Crystal & Symmetry & Method & Formation energy [eV per atom] \\
\hline
K2CaPu3O12 & P-1 & r2SCAN+U & -2.52 \\